DFT results

the reaction Rh(CH2CHCHCH)(Cp)* → Rh(Cp)* + CH2CHCHCH* on Rh(100) was studied in harmonic transition-state theory on r2SCAN+rVV10//rev-vdW-DF2 (remark: the same calculation in rev-vdW-DF2 missed its lab check on barriers; an adsorbate's ring lies on the surface, and has nearly left its metal; the barrier may be too low, as DFT didn't follow the whole path), where its log10 k_fwd (s⁻¹) at 200 °C equals 2.8, its log10 k_fwd (s⁻¹) at 300 °C equals 4.7 and its log10 k_fwd (s⁻¹) at 400 °C equals 6.0.
*CCF₂ → *CCF + *F over Ir(100) was studied in harmonic transition-state theory on optB88-vdW//rev-vdW-DF2 (remark: the same calculation in rev-vdW-DF2 missed its lab check on barriers), where its log10 k_fwd (s⁻¹) at 200 °C equals 6.4, its log10 k_fwd (s⁻¹) at 300 °C equals 7.5, its log10 k_fwd (s⁻¹) at 400 °C equals 8.3 and its log10(k_rev/s⁻¹) at 300 °C, per site at unit coverages equals 4.2.
*Ru(CH₂CHCH₂)₂ → *Ru(CH₂CHCH₂)(CH₂CHCH) + *H over Ru(0001) was studied in harmonic transition-state theory on rev-vdW-DF2 (remark: this method missed its lab check on barriers), where its log10 k_fwd (s⁻¹) at 200 °C equals 11.6, its log10 k_fwd (s⁻¹) at 300 °C equals 11.8, its log10 k_fwd (s⁻¹) at 400 °C equals 12.0 and its log10(k_rev/s⁻¹) at 300 °C, per site at unit coverages equals 6.0.
Mo((CH₃)₃CN)2Cl₂* → Mo(CH₃C(CH₂)(CH₃)N)((CH₃)₃CN)Cl₂* + H* over Mo(110) at 11.4 preadsorbed O per nm² (slab cell with a surface area of 1.75 nm²) was studied in harmonic transition-state theory on r2SCAN+rVV10//rev-vdW-DF2 (remark: the same calculation in rev-vdW-DF2 missed its lab check on clean surfaces' barriers; the layer rearranges into a higher form than its reference, and a lower one may exist; it may split as it lands; the layer has a lower arrangement that the search missed; the barrier may be too high, as the path starts above the reactants' lowest state; may be too fast, as any rise to the separated fragments isn't counted), where its log10 k_fwd (s⁻¹) at 200 °C equals -3.2, its log10 k_fwd (s⁻¹) at 300 °C equals -0.3 and its log10 k_fwd (s⁻¹) at 400 °C equals 1.8.
the reaction Al(C2H5)2(Cp)* → Al(C₂H₅)₂* + (Cp)* on Al/Ni-terminated NiAl(110) was studied in harmonic transition-state theory on rev-vdW-DF2 (remark: this method missed its lab check on barriers; an adsorbate's ring lies on the surface, and has nearly left its metal; no saddle was found on the path), where its log10 k_fwd (s⁻¹) at 200 °C equals 11.9, its log10 k_fwd (s⁻¹) at 300 °C equals 12.2 and its log10 k_fwd (s⁻¹) at 400 °C equals 12.5.